DFT results

compound & space group & system & theory & remark & A$_{iso}$(²⁵Mg) [MHz] & axial component b of the ²⁵Mg hyperfine tensor (A$_{∥}$ = A$_{iso}$ + 2b) [MHz] \\
\hline
MgO & Fm-3m & Pd on Mg's site, charge -1, spin 1/2, about D4h symmetry, nucleus: Mg with 6 O at 1.99 to 2.12 Å, 4.23 Å from the atom with the most spin, mean of 4 alike & PBEsol on HSE06 geometries & the isotropic part lacks core polarization & -4.09 & -0.35 \\